Simulation summary

Task: estimate the a collision-limit estimate on r2SCAN-D4//PBE0-D3(BJ) result for the gas-phase reaction [ZnMe(OMe)]2 → 2 ZnMe(OMe) (remark: not checked against measurements).
Answer: upper limit of log10 k∞ (k∞ in s⁻¹) at 200 °C 1.2, upper limit of log10 k∞ (k∞ in s⁻¹) at 300 °C 4.1 and upper limit of log10 k∞ (k∞ in s⁻¹) at 400 °C 6.2

Task: estimate the harmonic transition-state theory on rev-vdW-DF2 result for the reaction Si3H8* → SiH3SiH2SiH2* + H* on Si-terminated hexagonal MoSi2(10-11) (remark: this method missed its lab check on barriers; the saddle has no imaginary mode on a rigid slab; the saddle is mainly another motion than the bond's breaking).
Answer: log10 k_fwd (s⁻¹) at 200 °C 9.0, log10 k_fwd (s⁻¹) at 300 °C 9.5, log10 k_fwd (s⁻¹) at 400 °C 9.9 and log10 of the reaction probability per gas-surface collision at 300 °C -2.5

Q: What does PBEsol give for H on O's site in a stack of orthorhombic Hf0.5Zr0.5O2 between W(001) electrodes (1.9 Å from the electrode's outer plane at interface 1, at a site bonded to 2 Hf + 1 W, 7.5×10¹³ per cm²) (remark: one site in one model; not checked against measurements)?
A: The defect formation energy at the electrode Fermi level, referenced to H2 and O2 molecules is 4.18 eV.

Q: What does r2SCAN on r2SCAN+rVV10 geometries give for an N atom (bonded to 2 C and Hf, and to Ti of the surface; N-C 1.46 to 1.47 Å, N-Hf 2.20 Å, N-surface Ti 2.29 Å; one of 2 alike) of intact adsorbed Hf(NMe2)4 on clean TiN(100) surface (coverage 0.86 per nm²)?
A: The Bader charge on N in the ground state is -1.29 e.